DFT results

Task: estimate the optB88-vdW result for distrontium cuprate (space group Immm) ((001) biaxial strain, ε = +2.4%).
Answer: min. optical phonon freq. at Γ (imag. as negative) 117.7 cm^-1

Task: estimate the r2SCAN+D3(BJ) result for H2HgNCl (space group Pmma) (under uniaxial strain of -0.5% in the [010] direction).
Answer: average volume per atom 15.0 Å³/atom

Q: What does DFT-PBEsol give for MgSn2Bi2 (space group Cmc21)?
A: The E_form is -0.05 eV atom⁻¹.

Task: estimate the PET-OMat-S (machine-learned potential) result for Na2SrPbI6 (space group R3).
Answer: min. optical phonon freq. at Γ (imag. as negative) 32.61 cm^-1

Q: What does WC give for Rb2InH5 (space group I4mm)?
A: The average volume per atom is 19.6 Å³/atom.

Q: What does DFT-HSE06 give for Ni2Cd3 (space group P-3m1)?
A: The density of states N(E) averaged over approximately EF ± 0.2 eV is 0.382 states/eV per atom.

Q: What does PET-OMat-S (machine-learned potential) give for Cd2SnHgS2Te2 (space group Cm)?
A: The E_form is -0.31 eV atom⁻¹.

Task: estimate the DFT-PBEsol result for YZn3Ga4 (space group P4/mmm).
Answer: average volume per atom 17.6 Å³/atom

Q: What does LMBJ give for CaY2SnO6 (space group R3)?
A: The theoretical VBM–CBM gap is 5.76 eV.

Q: What does MS-PBEl give for ordered PdAl0.75Ga0.25 (space group Im-3m)?
A: The average volume per atom is 14.2 Å³/atom.

Q: What does DFT-PBEsol give for ordered Ba0.5Sr0.5In2S2Se2 (space group C222) (at 4 GPa)?
A: The average volume per atom is 25.3 Å³/atom.

Task: estimate the r2SCAN+D4 result for ordered Hg0.5Zn0.5S0.5Se0.5 (space group Pmm2).
Answer: theoretical VBM–CBM gap 0.53 eV